Formula; Symmetry; Theory; E_f [eV atom⁻¹]; expt.
Ag8Cd; I4/mmm; r2SCAN; -0.02; -
cubic MgAl7; Fm-3m; r2SCAN; 0.01; -
tetragonal SrLa4Zn5; P4/mmm; r2SCAN+rVV10; -0.29; -
monoclinic Hg2Sn2Sb3P; C2; r2SCAN+rVV10; 0.04; -
orthorhombic ScRhH3; Cmcm; r2SCAN; -0.63; -
tetragonal VMo2O6; P4_2/mnm; r2SCAN+rVV10; -2.31; -
gittinsite (CaZrSi2O7); -; r2SCAN+rVV10; -3.39; -
cubic Ti4Ni2O; Fd-3m; r2SCAN; -1.15; -
orthorhombic CaMnSnO4; Pmc2_1; r2SCAN+U; -2.39; -
orthorhombic TiRh2; Pnma; r2SCAN; -0.79; -
tetragonal Li2PdH2; I4/mmm; r2SCAN; -0.47; -
GeSeS; I212121; HSE06; -0.34; -
tetragonal ThScSn; I4/mmm; r2SCAN; -0.60; -
monoclinic Nd5V2O12; C2/m; r2SCAN; -3.37; -
Y5Se4S; R-3m; r2SCAN+rVV10; -2.09; -
SrZn2P2; P-3m1; HSE06; -0.81; -
CsAlTiO4; Imm2; r2SCAN; -3.06; -
NaSH; P21/m; r2SCAN; -0.81; NaSH (II, R-3m): formation enthalpy -236.4 kJ/mol
hexagonal Hf5Bi4; P6_3/mcm; r2SCAN+rVV10; -0.14; -
PtS2; R-3m; r2SCAN+rVV10; -0.43; PtS2 (P-3m1): formation enthalpy -26 kcal/mol (298 K)
monoclinic BaSrCe2O6; P2_1/m; r2SCAN; -3.42; -
cubic La3MgO; Pm-3m; r2SCAN; -1.32; -
Zr3C2S; P63/mmc; r2SCAN; -1.38; -
Tm2GeTe; R-3m; r2SCAN+rVV10; -1.37; -